We ran r2SCAN meta-GGA on ThIr2Si2 (P4/nmm) and found that its total magnetic moment per atom is 0.00 μ_B/atom.
We ran r2SCAN meta-GGA on Ru2VSi (Fm-3m) (remark: the magnetic order is undecided) and found that its total magnetic moment per atom is 0.00 μ_B/atom.
We ran r2SCAN+rVV10 on the (103) chalcopyrite MgGeP2 surface and found that its specific surface energy is 1.00 J m⁻².
When monoclinic Zn3TeSe2 (Cc) is calculated with r2SCAN+rVV10, the mass density is 5.50 g/cm^3, the decomposition energy (negative if stable) is 14 meV/atom and the atomization energy per atom is 2.88 eV atom⁻¹.
We ran TASK on Rb2Ag2SnTe4 (Fmm2) and found that its calculated offset of the lowest direct gap above the band gap from the TASK meta-GGA is 0.00 eV.
We ran Boltzmann equation in r2SCAN+U on Sr2MnO4 (I4/mmm) (temperature: 300) and found that its mean relative phonon linewidth at 300 K (BTE, r2SCAN+U) is 1.84 % and its proportion of κ_lat due to intermode phonon tunnelling at 300 K (Boltzmann transport, r²SCAN+U) is 2.45 %.
When orthorhombic NaZnGe (Imm2) is calculated with DFT (PBEsol), the Allen–Dynes logarithmic average frequency is 8.4 meV, the intrinsic London penetration depth is 72 nm, the coherence length ξ of the defect-free superconductor is 159 nm, the relative width of the superconducting gap distribution on the Fermi surface is 28 % and the λ⟨ω²⟩ is 100 meV².
When rhombohedral Nd3PS3 (R3c) is calculated with r2SCAN meta-GGA, the formation energy per atom is -2.21 eV atom⁻¹.
We ran HSE06+D3 on hexagonal GeSb4Te7 and found that its formation energy per atom is -0.12 eV atom⁻¹. In the lab, it shows a formation enthalpy of -135.32 kJ/mol (layered tetradymite-like, 298 K, silver-saturated, extrapolated from 455-505 K, EMF of galvanic cells).
When orthorhombic Mg(OH)F (Pnma) is calculated with HSE06 hybrid DFT, the calculated minimum direct band gap is 6.84 eV, the mass density is 2.75 g/cm^3 and the decomposition energy (negative if stable) is -5 meV/atom. As measured, Mg(OH)F (phase not stated) has a density of 2.743 g/cm³ (X-ray density, X-ray cell volume).
We ran G0W0@r2SCAN (with r2SCAN's spin-orbit coupling added) on SrTa2O6 (Pnma) and found that its calculated smallest direct gap from G0W0 with spin-orbit coupling is 5.25 eV and its lowest direct bandgap relative to the fundamental bandgap (one-shot GW with spin-orbit interaction) is 0.00 eV.
We ran r2SCAN meta-GGA on the (001) surface of Ti4NbGe3 (I4/mcm) and found that its specific surface energy is 1.83 J m⁻².